Computed values

Ir(CH2CHCH2)(CO)2 adsorbed on Ir(211) was studied in RPBE//rev-vdW-DF2 (remark: the same calculation in rev-vdW-DF2 missed its lab check), where its E_f (vs. Ir(s), CH4(g), H2O(g), H2(g)) equals 4.88 eV.